[r²SCAN] La2Ir3AuAs4 (space group P-4m2): quadrupole coupling size (Au) = 38.9 MHz, highest NQR line (Au) = 19.5 MHz
[r²SCAN] trigonal Cs3CaHg2F9 (space group P-3m1, trigonal): quadrupole coupling size (Hg) = 1.15 MHz, highest NQR line (Hg) = 0.577 MHz
[r²SCAN] orthorhombic Ni2Ir (space group Immm, orthorhombic): quadrupole coupling size (Ir) = 136 MHz, highest NQR line (Ir) = 68.6 MHz
[r²SCAN] tetragonal Mg4AuGe (space group P4/mmm, tetragonal): quadrupole coupling size (Au) = 94.5 MHz, highest NQR line (Au) = 47.3 MHz